{"compound": "ScPd6Te", "space_group": "P4/mmm", "method": "PBEsol", "C33 [GPa]": 217.3, "C44 [GPa]": 67.81, "polycrystalline Poisson's ratio ν (Hill average)": 0.343, "longitudinal acoustic velocity (polycrystalline average) [km/s]": 4.779, "transverse elastic wave velocity in the polycrystal [km/s]": 2.337, "Debye temperature derived from elastic moduli [K]": 311.8}
{"compound": "TiTa3C2Ge2", "space_group": "No. 156", "method": "PBEsol", "C33 [GPa]": 305.5, "C44 [GPa]": 169.6, "polycrystalline Poisson's ratio ν (Hill average)": 0.298, "longitudinal acoustic velocity (polycrystalline average) [km/s]": 5.408, "transverse elastic wave velocity in the polycrystal [km/s]": 2.903, "Debye temperature derived from elastic moduli [K]": 403.3}
{"compound": "MnCa2S3", "space_group": "No. 164", "method": "r²SCAN", "remark": "not the ground state", "C33 [GPa]": 119.0, "C44 [GPa]": 43.31, "maximum spin magnetic moment on a single atom [μB]": 4.380, "polycrystalline Poisson's ratio ν (Hill average)": 0.257, "longitudinal acoustic velocity (polycrystalline average) [km/s]": 6.357, "transverse elastic wave velocity in the polycrystal [km/s]": 3.634}
{"compound": "GdCaPTe", "space_group": "No. 160", "method": "r²SCAN", "C33 [GPa]": 98.71, "C44 [GPa]": 43.95, "maximum spin magnetic moment on a single atom [μB]": 7.037, "polycrystalline Poisson's ratio ν (Hill average)": 0.223, "longitudinal acoustic velocity (polycrystalline average) [km/s]": 4.557, "transverse elastic wave velocity in the polycrystal [km/s]": 2.721}
{"compound": "Al3Pd2Fe", "space_group": "No. 123", "method": "r²SCAN", "C33 [GPa]": 206.8, "C44 [GPa]": 105.2, "polycrystalline Poisson's ratio ν (Hill average)": 0.317, "longitudinal acoustic velocity (polycrystalline average) [km/s]": 6.189, "transverse elastic wave velocity in the polycrystal [km/s]": 3.206, "Debye temperature derived from elastic moduli [K]": 451.5}
{"compound": "RuNb7", "space_group": "No. 139", "method": "PBEsol", "C33 [GPa]": 317.9, "C44 [GPa]": 54.62, "polycrystalline Poisson's ratio ν (Hill average)": 0.347, "longitudinal acoustic velocity (polycrystalline average) [km/s]": 5.644, "transverse elastic wave velocity in the polycrystal [km/s]": 2.730, "Debye temperature derived from elastic moduli [K]": 356.0}
{"compound": "Bi2Ba5OS", "space_group": "No. 123", "method": "HSE06", "C33 [GPa]": 68.27, "C44 [GPa]": 19.32, "polycrystalline Poisson's ratio ν (Hill average)": 0.249, "longitudinal acoustic velocity (polycrystalline average) [km/s]": 3.365, "transverse elastic wave velocity in the polycrystal [km/s]": 1.946, "Debye temperature derived from elastic moduli [K]": 192.5}
{"compound": "ScGaMgO4", "space_group": "R3m", "method": "PBEsol", "C33 [GPa]": 239.3, "C44 [GPa]": 73.43, "polycrystalline Poisson's ratio ν (Hill average)": 0.322, "longitudinal acoustic velocity (polycrystalline average) [km/s]": 7.752, "transverse elastic wave velocity in the polycrystal [km/s]": 3.977, "Debye temperature derived from elastic moduli [K]": 591.9}
{"compound": "Sc4RhCu3", "space_group": "P4/mmm", "method": "r²SCAN", "C33 [GPa]": 147.8, "C44 [GPa]": 48.40, "polycrystalline Poisson's ratio ν (Hill average)": 0.334, "longitudinal acoustic velocity (polycrystalline average) [km/s]": 5.222, "transverse elastic wave velocity in the polycrystal [km/s]": 2.607, "Debye temperature derived from elastic moduli [K]": 339.6}
{"compound": "RuSrTeO6", "space_group": "No. 149", "method": "r²SCAN", "C33 [GPa]": 108.4, "C44 [GPa]": 40.96, "maximum spin magnetic moment on a single atom [μB]": 1.531, "polycrystalline Poisson's ratio ν (Hill average)": 0.308, "longitudinal acoustic velocity (polycrystalline average) [km/s]": 5.559, "transverse elastic wave velocity in the polycrystal [km/s]": 2.929}
{"compound": "BiBa4Te2I", "space_group": "No. 139", "method": "LDA", "C33 [GPa]": 79.49, "C44 [GPa]": 8.88, "polycrystalline Poisson's ratio ν (Hill average)": 0.281, "longitudinal acoustic velocity (polycrystalline average) [km/s]": 3.142, "transverse elastic wave velocity in the polycrystal [km/s]": 1.734, "Debye temperature derived from elastic moduli [K]": 166.4}
{"compound": "Al3CoNb2", "space_group": "No. 166", "method": "N12", "C33 [GPa]": 339.2, "C44 [GPa]": 134.0, "polycrystalline Poisson's ratio ν (Hill average)": 0.198, "longitudinal acoustic velocity (polycrystalline average) [km/s]": 7.580, "transverse elastic wave velocity in the polycrystal [km/s]": 4.653, "Debye temperature derived from elastic moduli [K]": 629.5}
{"compound": "ordered In0.5Ga0.5F3", "space_group": "No. 148", "method": "r²SCAN", "C33 [GPa]": 105.7, "C44 [GPa]": 56.58, "polycrystalline Poisson's ratio ν (Hill average)": 0.128, "longitudinal acoustic velocity (polycrystalline average) [km/s]": 4.040, "transverse elastic wave velocity in the polycrystal [km/s]": 2.638, "Debye temperature derived from elastic moduli [K]": 366.9}
{"compound": "LaIr2AsSi", "space_group": "I4mm", "method": "PBEsol", "C33 [GPa]": 231.1, "C44 [GPa]": 91.11, "polycrystalline Poisson's ratio ν (Hill average)": 0.253, "longitudinal acoustic velocity (polycrystalline average) [km/s]": 4.912, "transverse elastic wave velocity in the polycrystal [km/s]": 2.823, "Debye temperature derived from elastic moduli [K]": 359.0}
{"compound": "Al6MnGe2", "space_group": "No. 189", "method": "HSE06", "C33 [GPa]": 150.5, "C44 [GPa]": 64.56, "polycrystalline Poisson's ratio ν (Hill average)": 0.253, "longitudinal acoustic velocity (polycrystalline average) [km/s]": 6.483, "transverse elastic wave velocity in the polycrystal [km/s]": 3.727, "Debye temperature derived from elastic moduli [K]": 491.7}
{"compound": "Ba2SbBr", "space_group": "No. 166", "system": "fixed Ba2BiBr cell", "method": "HSE06", "C33 [GPa]": 22.80, "C44 [GPa]": 10.49, "polycrystalline Poisson's ratio ν (Hill average)": 0.258, "longitudinal acoustic velocity (polycrystalline average) [km/s]": 2.722, "transverse elastic wave velocity in the polycrystal [km/s]": 1.554, "Debye temperature derived from elastic moduli [K]": 145.7}
{"compound": "MnRh5", "space_group": "No. 123", "method": "PBEsol", "C33 [GPa]": 452.8, "C44 [GPa]": 209.9, "largest normal-mode wavenumber at the simulation cell's Brillouin-zone center [cm-1]": 277.7, "maximum spin magnetic moment on a single atom [μB]": 1.094, "polycrystalline Poisson's ratio ν (Hill average)": 0.237, "longitudinal acoustic velocity (polycrystalline average) [km/s]": 6.474}
{"compound": "LiPt5", "space_group": "No. 123", "system": "fixed Pt5Cu cell", "method": "r²SCAN", "C33 [GPa]": 111.0, "C44 [GPa]": 69.76, "polycrystalline Poisson's ratio ν (Hill average)": 0.315, "longitudinal acoustic velocity (polycrystalline average) [km/s]": 3.338, "transverse elastic wave velocity in the polycrystal [km/s]": 1.736, "Debye temperature derived from elastic moduli [K]": 236.2}
{"compound": "Mg3N2", "space_group": "No. 194", "method": "PBEsol", "C33 [GPa]": 213.5, "C44 [GPa]": 84.48, "polycrystalline Poisson's ratio ν (Hill average)": 0.232, "longitudinal acoustic velocity (polycrystalline average) [km/s]": 8.898, "transverse elastic wave velocity in the polycrystal [km/s]": 5.256, "Debye temperature derived from elastic moduli [K]": 745.7}
{"compound": "Ir3Al3Ti2", "space_group": "No. 166", "method": "r²SCAN", "C33 [GPa]": 379.6, "C44 [GPa]": 90.53, "polycrystalline Poisson's ratio ν (Hill average)": 0.249, "longitudinal acoustic velocity (polycrystalline average) [km/s]": 5.705, "transverse elastic wave velocity in the polycrystal [km/s]": 3.297, "Debye temperature derived from elastic moduli [K]": 444.0}
{"compound": "PtSSe", "space_group": "No. 186", "method": "rev-vdW-DF2", "C33 [GPa]": 36.72, "C44 [GPa]": 15.96, "polycrystalline Poisson's ratio ν (Hill average)": 0.264}
{"compound": "Sn7Co2Ca", "space_group": "No. 139", "method": "PBEsol", "C33 [GPa]": 121.3, "C44 [GPa]": 21.51, "polycrystalline Poisson's ratio ν (Hill average)": 0.323, "longitudinal acoustic velocity (polycrystalline average) [km/s]": 3.886, "transverse elastic wave velocity in the polycrystal [km/s]": 1.987, "Debye temperature derived from elastic moduli [K]": 238.2}
{"compound": "IrVGe", "space_group": "No. 111", "system": "fixed TaIrGe cell", "method": "PBEsol", "C33 [GPa]": 170.4, "C44 [GPa]": 63.00, "polycrystalline Poisson's ratio ν (Hill average)": 0.288, "longitudinal acoustic velocity (polycrystalline average) [km/s]": 4.459, "transverse elastic wave velocity in the polycrystal [km/s]": 2.434, "Debye temperature derived from elastic moduli [K]": 308.1}
{"compound": "TiCaSeO6", "space_group": "No. 149", "method": "PBEsol", "C33 [GPa]": 126.4, "C44 [GPa]": 45.00, "polycrystalline Poisson's ratio ν (Hill average)": 0.299, "longitudinal acoustic velocity (polycrystalline average) [km/s]": 6.753, "transverse elastic wave velocity in the polycrystal [km/s]": 3.616, "Debye temperature derived from elastic moduli [K]": 525.1}
{"compound": "AuAgRb2H6", "space_group": "No. 139", "method": "PBEsol", "C33 [GPa]": 30.52, "C44 [GPa]": 14.92, "polycrystalline Poisson's ratio ν (Hill average)": 0.224, "longitudinal acoustic velocity (polycrystalline average) [km/s]": 2.529, "transverse elastic wave velocity in the polycrystal [km/s]": 1.508, "Debye temperature derived from elastic moduli [K]": 201.1}
{"compound": "SnSb", "space_group": "R3m", "method": "r2SCAN+rVV10", "C33 [GPa]": 32.25, "C44 [GPa]": 12.30, "polycrystalline Poisson's ratio ν (Hill average)": 0.264}
{"compound": "RaP2O6", "space_group": "No. 162", "system": "fixed RaAs2O6 cell", "method": "r²SCAN", "C33 [GPa]": 138.4, "C44 [GPa]": 40.08, "polycrystalline Poisson's ratio ν (Hill average)": 0.180, "longitudinal acoustic velocity (polycrystalline average) [km/s]": 5.461, "transverse elastic wave velocity in the polycrystal [km/s]": 3.410, "Debye temperature derived from elastic moduli [K]": 463.2}
{"compound": "BaSr5", "space_group": "No. 123", "system": "fixed Sr5Ca cell", "method": "PBEsol", "C33 [GPa]": 18.73, "C44 [GPa]": 15.36, "polycrystalline Poisson's ratio ν (Hill average)": 0.274}
{"compound": "Sr2AuO2I", "space_group": "R-3m", "method": "PBEsol", "C33 [GPa]": 81.35, "C44 [GPa]": 13.80, "polycrystalline Poisson's ratio ν (Hill average)": 0.339, "longitudinal acoustic velocity (polycrystalline average) [km/s]": 3.466, "transverse elastic wave velocity in the polycrystal [km/s]": 1.709, "Debye temperature derived from elastic moduli [K]": 197.4}
{"compound": "AlIr6Zr", "space_group": "No. 123", "method": "PBEsol", "C33 [GPa]": 407.3, "C44 [GPa]": 195.7, "polycrystalline Poisson's ratio ν (Hill average)": 0.304, "longitudinal acoustic velocity (polycrystalline average) [km/s]": 5.164, "transverse elastic wave velocity in the polycrystal [km/s]": 2.739, "Debye temperature derived from elastic moduli [K]": 372.9}
{"compound": "FeIr2Ga3", "space_group": "P4/mmm", "method": "r²SCAN", "C33 [GPa]": 375.5, "C44 [GPa]": 104.8, "polycrystalline Poisson's ratio ν (Hill average)": 0.303, "longitudinal acoustic velocity (polycrystalline average) [km/s]": 5.219, "transverse elastic wave velocity in the polycrystal [km/s]": 2.774, "Debye temperature derived from elastic moduli [K]": 391.9}
{"compound": "GaSCl", "space_group": "R3m", "method": "r2SCAN+D3(BJ)", "C33 [GPa]": 34.76, "C44 [GPa]": 6.54, "polycrystalline Poisson's ratio ν (Hill average)": 0.268}